compound	system	functional	remark	net Nb atom uptake per ALD cycle at 100 °C [atoms/nm²]	net Si atom uptake per ALD cycle at 100 °C [atoms/nm²]	net Nb atom uptake per ALD cycle at 200 °C [atoms/nm²]	net Si atom uptake per ALD cycle at 200 °C [atoms/nm²]
thermal ALD, film: NbSi2, starting surface: NbSi2(10-12), Si-terminated, pulse sequence: Nb(CH3O)5, SiH4, H2	doses: 10 Pa for 2 s then 100 Pa for 10 s then 100 Pa for 10 s, with 5 s purges	a mean-field microkinetic model on optB88-vdW//rev-vdW-DF2 (worse than guessing on published processes)	this model missed its lab check; growth from the precursor alone may be false; the model has no sink for the precursor's carbon, so any that stays limits growth; saturation is unsure, as dense layers rebuild the surface; no growth of NbSi2, with solid SiC favoured; that may be false, as this functional puts deposition too far uphill; not yet steady	0.00	0.0087	0.00	0.0099